{"compound": "MgCd3Cu6Si2", "space_group": "P3m1", "method": "MACE-MPA-0 (machine-learned potential)", "shear modulus (Hill average) [GPa]": 44.93, "Young's modulus (Hill average) [GPa]": 117.0, "highest zone-centre vibration of the computed cell [cm⁻¹]": 347.0, "energy of mixing from Mg2Cu3Si and Cd2Cu3Si in the P63/mmc structure [meV/atom]": -8.488, "Poisson's ratio (Hill average)": 0.302, "longitudinal speed of sound in a polycrystal [km/s]": 4.612}
{"compound": "rhombohedral Sc7NiCl12", "space_group": "R-3, #148", "method": "HSE06 hybrid DFT", "remark": "doubtful", "calculated widest gap near the Fermi level [eV]": 1.095}
{"compound": "cubic Zr", "space_group": "Fm-3m, #225", "system": "Hf_Zr defect, on 1 of 27 sublattice sites", "method": "HSE06 hybrid DFT", "density of states within about 0.4 eV of the Fermi level [states/eV per atom]": 1.179}
{"compound": "monoclinic Ta3MoAs4P4", "space_group": "Cm, #8", "system": "neutral V_Ta defect (next to 5 As, 3 P and 3 Ta), 36-site supercell, all Δμ = 0 relative to the elemental phases", "method": "optB88-vdW", "remark": "doubtful: it includes the strain energy of another functional's geometry", "formation energy [eV]": 4.06}
{"compound": "(11-20) NiAs-type MgSe surface", "system": "slab thickness = 11.5 Å", "method": "DFT-LDA", "remark": "doubtful: it includes the strain energy of another functional's geometry", "surface energy [J/m2]": 0.74}
{"compound": "(100) monoclinic In2Al3P2As3 surface", "space_group": "C2, #5", "system": "slab thickness = 9.1 Å", "method": "vdW-DF", "calculated band gap [eV]": 1.18}
{"compound": "monoclinic ZrTi2O6", "space_group": "C2, #5", "system": "neutral V_O defect (site 3 of 3), 36-site supercell, all Δμ = 0 relative to the elemental phases", "method": "DFT (PBEsol)", "formation energy [eV]": 6.13}
{"compound": "orthorhombic RuRhAl12", "space_group": "Amm2, #38", "system": "neutral Rh_Ru defect, supercell size: 56 atoms", "method": "DFT (PBEsol)", "density of states within about 0.4 eV of the Fermi level [states/eV per atom]": 0.334}